RPBE//rev-vdW-DF2 predicts that the reaction 3 RhF6(g) + 17 SiH3Cl(g) → Rh3Si4(s) + 9/2 SiF4(g) + 17/2 SiCl2(g) + 51/2 H2(g) (remark: this method missed its lab check, putting depositions too far uphill) has a reaction energy (electronic) of -36.83 eV, a free energy change of the reaction at 200 °C, 1 bar of each gas of -48.03 eV, a free energy change of the reaction at 300 °C, 1 bar of each gas of -50.12 eV and a free energy change of the reaction at 400 °C, 1 bar of each gas of -52.23 eV.

PBEsol gives polar Pca2₁ ZrO2 containing Y on 6.25% of cation sites together with compensating O-site vacancies on 1.56% of O sites ((111) film at +2% biaxial strain, one quasi-random Zr30Y2O63 cell, uniform polarization reversal with oxygen crossing the cation planes, through Pbcm) (remark: the same calculation in r2SCAN+rVV10 missed its lab check; real films switch at far lower fields) a theoretical intrinsic coercivity from the steepest slope of the polarization-reversal path, forward of 17.0 MV/cm and an intrinsic coercive field for backward switching, from the steepest slope of the energy path of 15.7 MV/cm.

r2SCAN on r2SCAN+rVV10 geometries predicts that the reaction Si-N + H2 → Si-H + H-N of one molecule with one Si-N bond in Si40O40N18C10H14 model of amorphous SiOCN with 11 at.% hydrogen (at one 1.74 Å bond picked for a low transition state, with the attacked Si bonded to 1 O, 1 N and 2 C, and the leaving N to 1 H and 2 Si at angles of 113° and 121° to the bond) (remark: barely checked against measurements; the glass is a bond-switching model; probably about 0.2 eV too low, to judge by coupled cluster on molecules; the highest of 2 saddles) has an ETS (vs. free gas + empty glass) of 1.86 eV and a barrier to reaction from the molecule's energetically most favourable state beside the bond of 1.90 eV.

RPBE//rev-vdW-DF2 predicts that the reaction AlCpCl2* → AlCpCl* + Cl* on Al/Ir-terminated IrAl(110) (remark: the saddle has no imaginary mode on a rigid slab) has an activation energy (Ea) relative to the adsorbed reactant state of 0.43 eV and an apparent activation energy relative to the gas-phase reactant of -0.89 eV.